Calculated properties

| compound | case | functional | remark | thermodynamic threshold (T = 0 K) [eV] |
|---|---|---|---|---|
| gas-phase dissociative ionization e⁻ + InMe2(nPr) → InMe(nPr) + CH3⁺ + 2 e⁻ | - | ωB97M-V//ωB97X-D3(BJ) | not checked against measurements | 12.47 |
| dissociative (e,2e) reaction of gas-phase VI4 leading to neutral VI3 and the I⁺ ion | - | ωB97M-V//ωB97X-D3(BJ) | not checked against measurements; unsure, as CCSD(T) disagrees; includes a large, rough spin-orbit shift | 11.70 |
| gas-phase ion-pair formation e⁻ + WMe6 → WMe5⁺ + CH3⁻ + e⁻ | - | B2GP-PLYP-D3(BJ)//ωB97X-D3(BJ) | not checked against measurements | 8.06 |
| gas-phase dissociative ionization e⁻ + NiCp(OH) → NiCp⁺ + OH + 2 e⁻ | - | ωB97M-V//ωB97X-D3(BJ) | not checked against measurements | 10.87 |
| the gas-phase dissociative electron attachment e⁻ + MoO2(OMe)2 → MoO2(OMe)⁻ + OCH3 | - | ωB97M-V//ωB97X-D3(BJ) | not checked against measurements | 2.11 |
| gas-phase ion-pair formation e⁻ + AlH(NEtMe2) → Al(NEtMe2)⁺ + H⁻ + e⁻ | - | PBE0-D3(BJ)//ωB97X-D3(BJ) | not checked against measurements | 7.02 |
| WCl2(OH)⁻ formation by electron attachment to gas-phase WCl3(OH) with loss of a neutral chlorine atom | - | CCSD(T)//ωB97X-D3(BJ) | not checked against measurements; a ground state's spin is unsure | 2.32 |
| the gas-phase dissociative ionization e⁻ + Si(nPr)Cl2 → SiCl2⁺ + nPr + 2 e⁻ | - | ωB97M-V//ωB97X-D3(BJ) | not checked against measurements | 11.40 |
| the gas-phase dissociative ionization e⁻ + InMe(CF3) → InMe⁺ + CF3 + 2 e⁻ | - | PBE0-D3(BJ)//ωB97X-D3(BJ) | not checked against measurements | 8.43 |
| dipolar dissociation (DD) channel e⁻ + (CH2SiH3)2 → H⁻ + [SiH3CHCH2SiH3]⁺ + e⁻ (gas phase) | parent molecule: 1,4-disilabutane | r2SCAN-D4//ωB97X-D3(BJ) | not checked against measurements | 10.25 |
| gas-phase dissociative electron attachment e⁻ + BHMeCl → BHMe + Cl⁻ | - | ωB97M-V//ωB97X-D3(BJ) | not checked against measurements | 1.84 |
| the gas-phase dissociative electron attachment e⁻ + TeOBr → TeO⁻ + Br | - | ωB97M-V//ωB97X-D3(BJ) | not checked against measurements | 0.22 |
| electron-impact cracking of Ga(NCO)2 gas to Ga(NCO)⁺ + NCO + 2e⁻ | - | ωB97M-V//ωB97X-D3(BJ) | not checked against measurements | 11.80 |
| gas-phase ion-pair process e⁻ + BCl2(NH2) → BCl2⁺ + NH2⁻ + e⁻ | - | CCSD(T)//ωB97X-D3(BJ) | not checked against measurements | 12.37 |
| the gas-phase dissociative ionization e⁻ + SiCl3(OiPr) → SiCl3 + OiPr⁺ (rearranged) + 2 e⁻ | - | ωB97M-V//ωB97X-D3(BJ) | not checked against measurements | 10.71 |
| gas-phase dissociative ionization e⁻ + Al(vinyl)2 → Al(vinyl) + C2H3⁺ + 2 e⁻ | - | B2GP-PLYP-D3(BJ)//ωB97X-D3(BJ) | not checked against measurements | 10.86 |
| dissociative (e,2e) reaction of gas-phase SiCl3I leading to neutral SiCl3 and the I⁺ ion | - | r2SCAN-D4//ωB97X-D3(BJ) | not checked against measurements | 13.34 |
| gas-phase dissociative ionization e⁻ + SiEtCl2 → SiEtCl⁺ + Cl + 2 e⁻ | - | B2GP-PLYP-D3(BJ)//ωB97X-D3(BJ) | not checked against measurements | 11.67 |
| gas-phase dissociative ionization e⁻ + SiEtF → SiF⁺ + C2H5 + 2 e⁻ | - | r2SCAN-D4//ωB97X-D3(BJ) | not checked against measurements | 10.33 |
| dissociative (e,2e) reaction of gas-phase RuOBr4 leading to neutral RuOBr3 and the Br⁺ ion | - | r2SCAN-D4//ωB97X-D3(BJ) | not checked against measurements | 13.11 |
| the gas-phase dissociative ionization e⁻ + GeMe3F → GeMe2F⁺ + CH3 + 2 e⁻ | - | CCSD(T)//ωB97X-D3(BJ) | not checked against measurements | 10.58 |
| gas-phase dissociative electron attachment e⁻ + cyclopentanone → C5H7O (SMILES O=C1[CH]CCC1) + H⁻ | - | PBE0-D3(BJ)//ωB97X-D3(BJ) | not checked against measurements | 3.11 |
| the gas-phase dissociative electron attachment e⁻ + GeH2(OMe) → GeH(OMe) + H⁻ | - | PBE0-D3(BJ)//ωB97X-D3(BJ) | not checked against measurements | 1.19 |
| electron-impact cracking of Ta(SiCl3)Cl4 gas to TaCl4⁺ + SiCl3 + 2e⁻ | - | r2SCAN-D4//ωB97X-D3(BJ) | not checked against measurements | 8.88 |